Computed values

Within r2SCAN+rVV10, Ag1 Al1 Ge1 Se4 (I-4) is found to have a total magnetic moment per atom of 0.00 Bohr magnetons per atom.
Within HSE06, Li1 Na2 Nb2 O6 Ta1 (R3m) is found to have a calculated E_g (direct) of 2.09 eV.
Within r2SCAN, Cu4 Ga1 Zn3 (R-3m) is found to have a net transport spin polarization along the majority-spin direction of 0.00 %, a minimum plasma energy ħω_p over all directions of 8.56 eV, a maximum directional plasma frequency ω_p,max of 9.05 eV, a ρλ product of 8.5 10⁻¹⁶ Ω m², a ρ_0λ along the optimal transport axis of 8.2 10⁻¹⁶ Ω m² and a highest ρλ among the transport axes of 9.4 10⁻¹⁶ Ω m².
Within Boltzmann equation in r2SCAN+rVV10, AgAl3Sb2Te2 (P-4m2) (temperature: 300) is found to have a r2SCAN BTE lattice thermal conductivity at room temperature, averaged over x, y and z of 3.59 W/m·K, a minimum over directions of the lattice thermal conductivity (LTC) at room temperature using r²SCAN with a dispersion correction of 1.33 W/m·K, a r2SCAN+rVV10 anisotropy ratio (max/min) of the lattice thermal conductivity at room temperature of 3.5, a mean fractional phonon linewidth ⟨Γ/ω⟩ at room temperature from vdW-corrected r²SCAN of 1.5 % and a relative coherence contribution to the lattice thermal conductivity at room temperature (BTE, r2SCAN) of 1.82 %.
Within HSE06, Ge1 Mg2 Se4 (Pnma) is found to have a calculated band gap of 2.41 eV. Experiment gives Ge1 Mg2 Se4 (Pnma) a band gap of 2.02 eV (orthorhombic, single crystal).
Within Meep, on r2SCAN, ordered Ta0.25Nb0.75N (P-6m2) is found to have an extinction ratio of the wire grid at 365 nm of 45.3 dB and a wire grid polarizer transmission (365 nm) of 59 %.
Within r2SCAN+rVV10, Cl3 F3 Mo1 O2 Te1 (Cm) is found to have a mass density of 3.79 g/cm3, an energy above the convex hull of competing phases of 41 meV atom⁻¹ and a crystal binding energy relative to isolated atoms of 3.85 eV/atom.
Within r2SCAN, As1 Sc4 Se3 (I4/mmm) is found to have a total magnetic moment per atom of 0.00 Bohr magnetons per atom.
KZnBiSb (I4/mmm) was studied in r2SCAN, where its total magnetic moment per atom equals 0.00 Bohr magnetons per atom.
Within r2SCAN, Ga2 O3 (R-3) is found to have a mass density of 6.25 g/cm3, an energy above the convex hull of competing phases of 79 meV atom⁻¹ and a crystal binding energy relative to isolated atoms of 4.85 eV/atom. When Ga2 O3 (corundum, R-3c) is measured, the density is 6.44 g/cm³ (calculated from unit cell). When Ga2 O3 (β, monoclinic, C2/m) is measured, the cohesive energy is 4.9031 eV per atom (0 K).
Ge3 Mn3 V2 (P63/mcm) was studied in r2SCAN, where its mass density equals 6.91 g/cm3, its energy above the convex hull of competing phases equals -15 meV atom⁻¹, its crystal binding energy relative to isolated atoms equals 4.13 eV/atom and its DOS at E_F equals 0.53 per eV per atom.
Ga12 N14 O2 Zn5 (210) (Pm) was studied in r2SCAN, where its surface energy σ equals 1.65 J/m².
Heusler Ru2TaGa (Fm-3m) was studied in r2SCAN, where its bulk modulus K equals 263 GPa.
La1 O6 Rh1 W1 (C2/m) was studied in r2SCAN+U with the gap of HSE06, with independent particles, where its optical constant k of the film at 365 nm equals 0.16 and its refractive index n of the film at 365 nm equals 3.00.
calcite LuBO3 (R-3c) (temperature: 300) was studied in Boltzmann equation in r2SCAN, where its mean phonon thermal conductivity at room temperature calculated with the r2SCAN functional equals 8.9 W/m·K, its lattice thermal conductivity along the least conductive direction at room temperature (BTE, r2SCAN) equals 8.60 W/m·K, its max-to-min anisotropy ratio of the phonon thermal conductivity at room temperature from r²SCAN BTE calculations equals 1.10, its average phonon linewidth-to-frequency ratio at room temperature from the Boltzmann transport equation with r2SCAN equals 1.65 % and its relative coherence contribution to the lattice thermal conductivity at room temperature (BTE, r2SCAN) equals 2.54 %.
Al4 O12 Si3 (Pnma) was studied in r2SCAN, where its total magnetic moment per atom equals 0.00 Bohr magnetons per atom.
Al1 Cr1 Mo1 O6 (P42nm) was studied in r2SCAN+U, where its ΔE_f equals -2.43 eV/atom.
Within HSE06, SiS2 (I41/a) is found to have a calculated band gap of 4.33 eV.
O2 Re1 (P42/mnm) was studied in r2SCAN, where its total magnetic moment per atom equals 0.00 Bohr magnetons per atom.
Within an independent-particle absorption spectrum (r2SCAN+U, shifted to HSE06's gap), orthorhombic GdNiO3 (gap: HSE06, wavelength: 633, thickness: 200) is found to have a calculated absorption onset relative to the band gap of 0.30 eV, a real refractive index (633 nm) of 2.34 and a birefringence at a wavelength of 633 nm of 0.184.
Within HSE06, K2Sn2O3 (I213) is found to have a calculated E_g (direct) of 1.79 eV.
Within r2SCAN+DMFT at 600 K with a fixed double counting, paramagnetic, with an assumed rate for phonons, tetragonal Mn2B (I4/mcm) (double counting: fixed, bands: r2scan, kelvin: 600) (remark: with mostly assumed scattering) is found to have a DMFT resistivity at 600 K of 37 micro-ohm cm.
Li2Be5P4 (P-42m) (element: P) was studied in an NMR calculation (GIPAW in r2SCAN-L), where its Ω_max(³¹P) equals 102 ppm.
Within r2SCAN, CsPtIrTe3 (C2/m) is found to have a ΔE_f of -0.50 eV/atom.